MgTiPtCu (F-43m) (on the lattice of MgTiPtPd) was studied in BLYP, where its D(E) averaged from about 0.2 eV below to about 0.2 eV above E_F equals 0.861 states/eV per atom and its ⟨v_F⟩ equals 3.058 10⁵ m/s.

Within BEEF-vdW, SbB3As4 (P-4m2) is found to have a D(E) averaged from about 0.2 eV below to about 0.2 eV above E_F of 0.225 states/eV per atom.

Within SCAN, rutile MoO2 (P42/mnm) is found to have a D(E) averaged from about 0.2 eV below to about 0.2 eV above E_F of 0.193 states/eV per atom, an electron spin polarization in an energy window around E_F of 100 % and a largest single-site spin moment (m_max) of 1.855 μ_B.

TiPd2 (I4/mmm) (-3% uniaxial strain along [001]) was studied in SOGGA11, where its D(E) averaged from about 0.2 eV below to about 0.2 eV above E_F equals 0.741 states/eV per atom, its ⟨v_F⟩ equals 3.036 10⁵ m/s, its ΔE vs. the undeformed cell equals 5.907 meV atom⁻¹ and its uniaxial tensile stress (negative in compression) equals -3.984 GPa.

SrYPt2 (Amm2) was studied in SCAN+rVV10, where its D(E) averaged from about 0.2 eV below to about 0.2 eV above E_F equals 0.425 states/eV per atom and its ⟨v_F⟩ equals 5.174 10⁵ m/s.

Mg2Nb2Ti (I4/mmm) was studied in mBEEF, where its D(E) averaged from about 0.2 eV below to about 0.2 eV above E_F equals 0.884 states/eV per atom.

Within BEEF-vdW, PdAgO2 (Pmmm) is found to have a D(E) averaged from about 0.2 eV below to about 0.2 eV above E_F of 0.487 states/eV per atom and a ⟨v_F⟩ of 2.998 10⁵ m/s.

Within LAK, TaV3P2 (I4mm) is found to have a D(E) averaged from about 0.2 eV below to about 0.2 eV above E_F of 0.612 states/eV per atom.

Within DFT-r2SCAN, Ca2AlSi (Amm2) (on the lattice of Ca2GaSi) is found to have a D(E) averaged from about 0.2 eV below to about 0.2 eV above E_F of 0.297 states/eV per atom, a ⟨v_F⟩ of 4.429 10⁵ m/s, an orientationally averaged unscreened plasma frequency of 2.587 eV and a ρ_0λ averaged over transport directions of 36.10 10⁻¹⁶ Ω m².

Within DFT (LDA), VMoIrAu (Pmmm) (on the lattice of VMoIrRh) is found to have a D(E) averaged from about 0.2 eV below to about 0.2 eV above E_F of 0.714 states/eV per atom and a ⟨v_F⟩ of 3.812 10⁵ m/s.

Within HSE12s+SOC, Zr3SSe3Te2 (P3m1) is found to have a D(E) averaged from about 0.2 eV below to about 0.2 eV above E_F of 0.149 states/eV per atom.

YZrPtPd (F-43m) was studied in MS2, where its D(E) averaged from about 0.2 eV below to about 0.2 eV above E_F equals 0.805 states/eV per atom and its ⟨v_F⟩ equals 4.459 10⁵ m/s.